DFT results

## glassy InGaZnO4, Zn atom (neighbours O at 1.91, 1.98, 2.08 and 2.24 Å; H at 1.79 Å; nearest metal In at 3.08 Å; 1.79 Å from the defect) at interstitial H (charge -1; as H on metal; nearest metals Zn at 1.8 Å, In at 2.0 Å, Ga at 2.8 Å, Ga at 3.1 Å and In at 3.2 Å)
r2SCAN meta-GGA results
remark: not checked against measurements; a learned potential made the glass; usually not the lowest form at this charge; without the cell's charged background, about 0.2 eV higher per unit of positive charge; with the core hole its sign may differ
initial-state ΔBE(Zn 1s) vs. the Zn mean in the defect-free film: 0.12 eV
initial-state zinc 1s core-electron binding energy minus that of the same atom without the defect: 0.40 eV